## barium calcium nickel fluoride BaCaNiF6 (space group P-31c)
r2SCAN+U results
remark: has imaginary modes
phonon ω_min (imaginary modes negative): -29 cm-1
maximum phonon wavenumber: 470 cm-1
frequency of the uppermost LO branch as q → 0: 469 cm-1

## Hf2Pt3 intermetallic (space group I4/mmm)
r2SCAN meta-GGA results
remark: has imaginary modes
phonon ω_min (imaginary modes negative): -31 cm-1
maximum phonon wavenumber: 177 cm-1

## TaNb(PO4)3 (space group R3c)
r2SCAN meta-GGA results
remark: has imaginary modes
phonon ω_min (imaginary modes negative): -262 cm-1
maximum phonon wavenumber: 1235 cm-1

## niobium telluride Nb5Te4 (space group I4/m)
r2SCAN meta-GGA results
remark: has imaginary modes
phonon ω_min (imaginary modes negative): -55 cm-1
maximum phonon wavenumber: 242 cm-1

## bismuth gallium hafnium oxide BiGaHfO5 (space group C2/c)
r2SCAN meta-GGA results
remark: has imaginary modes
phonon ω_min (imaginary modes negative): -109 cm-1
maximum phonon wavenumber: 809 cm-1

## silver zinc fluoride Ag3Zn2F8 (space group C2/m)
r2SCAN meta-GGA results
remark: has imaginary modes
phonon ω_min (imaginary modes negative): -16 cm-1

## 6R-TaS2
r2SCAN+rVV10 results
remark: has imaginary modes
phonon ω_min (imaginary modes negative): -73 cm-1
maximum phonon wavenumber: 395 cm-1

## sodium silver chloride NaAg3Cl4 (space group I-42m)
r2SCAN+rVV10 results
remark: has imaginary modes
phonon ω_min (imaginary modes negative): -45 cm-1
maximum phonon wavenumber: 247 cm-1
frequency of the uppermost LO branch as q → 0: 247 cm-1

## Ag3In(PO4)2 (space group C2/m)
r2SCAN meta-GGA results
remark: has imaginary modes
phonon ω_min (imaginary modes negative): -74 cm-1
maximum phonon wavenumber: 1148 cm-1
frequency of the uppermost LO branch as q → 0: 1148 cm-1

## Cu2FeF9 (space group P-3m1)
r2SCAN+U results
remark: has imaginary modes
phonon ω_min (imaginary modes negative): -78 cm-1
maximum phonon wavenumber: 646 cm-1
frequency of the uppermost LO branch as q → 0: 636 cm-1

## cesium rubidium platinum telluride CsRbPtTe2 (space group Imm2)
r2SCAN+rVV10 results
remark: has imaginary modes
phonon ω_min (imaginary modes negative): -7 cm-1
maximum phonon wavenumber: 185 cm-1
frequency of the uppermost LO branch as q → 0: 185 cm-1

## Cu3B7O13I (space group F-43c)
r2SCAN meta-GGA results
remark: has imaginary modes
phonon ω_min (imaginary modes negative): -74 cm-1
maximum phonon wavenumber: 1242 cm-1

## silver copper indium fluoride AgCu2InF8 (space group I-4)
r2SCAN meta-GGA results
remark: has imaginary modes
phonon ω_min (imaginary modes negative): -56 cm-1
maximum phonon wavenumber: 541 cm-1

## strontium chromium tin oxide Sr3CrSn2O9 (space group C2/m)
r2SCAN+U results
remark: has imaginary modes
phonon ω_min (imaginary modes negative): -133 cm-1
maximum phonon wavenumber: 840 cm-1
frequency of the uppermost LO branch as q → 0: 839 cm-1

## silver zinc fluoride Ag3Zn2F7 (space group I4/mmm)
r2SCAN meta-GGA results
remark: has imaginary modes
phonon ω_min (imaginary modes negative): -119 cm-1
maximum phonon wavenumber: 554 cm-1
frequency of the uppermost LO branch as q → 0: 511 cm-1

## SeS (space group Fddd)
r2SCAN+rVV10 results
remark: has imaginary modes
phonon ω_min (imaginary modes negative): -53 cm-1
maximum phonon wavenumber: 395 cm-1

## YPd2F8 (space group C2/m)
r2SCAN meta-GGA results
remark: has imaginary modes
phonon ω_min (imaginary modes negative): -142 cm-1

## Ti2V(PO4)3 (space group R-3c)
r2SCAN+U results
remark: has imaginary modes
phonon ω_min (imaginary modes negative): -309 cm-1

## chromium tin sulfide Cr3SnS8 (space group R-3m)
r2SCAN meta-GGA results
remark: has imaginary modes
phonon ω_min (imaginary modes negative): -181 cm-1
maximum phonon wavenumber: 329 cm-1

## Mg14FeAlO16 (space group Pmmm)
r2SCAN+U results
remark: has imaginary modes
phonon ω_min (imaginary modes negative): -44 cm-1
maximum phonon wavenumber: 778 cm-1
frequency of the uppermost LO branch as q → 0: 767 cm-1

## tetragonal perovskite KNbO3
r2SCAN meta-GGA results
remark: has imaginary modes
phonon ω_min (imaginary modes negative): -123 cm-1
maximum phonon wavenumber: 901 cm-1
frequency of the uppermost LO branch as q → 0: 839 cm-1

## thortveitite-type In2Ge2O7
r2SCAN meta-GGA results
remark: has imaginary modes
phonon ω_min (imaginary modes negative): -48 cm-1
maximum phonon wavenumber: 1062 cm-1
frequency of the uppermost LO branch as q → 0: 1061 cm-1

## monoclinic RbH2PO4 (space group P21/c)
r2SCAN meta-GGA results
remark: has imaginary modes
phonon ω_min (imaginary modes negative): -777 cm-1
maximum phonon wavenumber: 2833 cm-1

## Ag2HgGeTe2Se2 (space group Fmm2)
r2SCAN+rVV10 results
remark: has imaginary modes
phonon ω_min (imaginary modes negative): -13 cm-1

## Bi2O2S (space group I4/mmm)
r2SCAN meta-GGA results
remark: has imaginary modes
phonon ω_min (imaginary modes negative): -36 cm-1
maximum phonon wavenumber: 533 cm-1
frequency of the uppermost LO branch as q → 0: 532 cm-1

## InMoOF2 (space group P4/mmm)
r2SCAN+U results
remark: has imaginary modes
phonon ω_min (imaginary modes negative): -115 cm-1
maximum phonon wavenumber: 734 cm-1
frequency of the uppermost LO branch as q → 0: 653 cm-1

## Ba3Y2ReO9 (space group P-3m1)
r2SCAN meta-GGA results
remark: has imaginary modes
phonon ω_min (imaginary modes negative): -396 cm-1

## BaSc2O(BO3)2 (space group R32)
r2SCAN meta-GGA results
remark: has imaginary modes
phonon ω_min (imaginary modes negative): -35 cm-1
maximum phonon wavenumber: 1357 cm-1
frequency of the uppermost LO branch as q → 0: 1357 cm-1

## lithium iron chloride Li6FeCl8 (space group I4/mmm)
r2SCAN+U results
remark: has imaginary modes
phonon ω_min (imaginary modes negative): -163 cm-1
maximum phonon wavenumber: 400 cm-1

## BaMgSiO4 (space group P63)
r2SCAN meta-GGA results
remark: has imaginary modes
phonon ω_min (imaginary modes negative): -24 cm-1
maximum phonon wavenumber: 997 cm-1
frequency of the uppermost LO branch as q → 0: 997 cm-1

## VOF (space group Pmn21)
r2SCAN+U results
remark: has imaginary modes
phonon ω_min (imaginary modes negative): -174 cm-1
maximum phonon wavenumber: 740 cm-1
frequency of the uppermost LO branch as q → 0: 736 cm-1

## Ba3Fe2ZrO8 (space group P-3m1)
r2SCAN+U results
remark: has imaginary modes
phonon ω_min (imaginary modes negative): -106 cm-1
maximum phonon wavenumber: 821 cm-1
frequency of the uppermost LO branch as q → 0: 812 cm-1